r2SCAN+rVV10, for its lowest face predicts that K$_{3}$CaY$_{3}$Sc$_{6}$Ni$_{6}$Bi$_{8}$Se$_{3}$ (P3m1) has a surface formation energy per unit area of 0.22 J m-2 and a workfunction ϕ of 2.77 eV.
r2SCAN, for its lowest face gives Li8Ti12B32F (R-3m) a surface formation energy per unit area of 0.27 J m-2 and a workfunction ϕ of 3.17 eV.
r2SCAN+rVV10, for its lowest face gives NaLiZn2Ga2Si6S6 (C2/m) a surface formation energy per unit area of 0.34 J m-2 and an ionization potential of the surface of 3.95 eV.
r2SCAN, for its lowest face predicts that AlReO$_{4}$ (C2/m) has a surface formation energy per unit area of 0.83 J m-2 and a workfunction ϕ of 6.13 eV.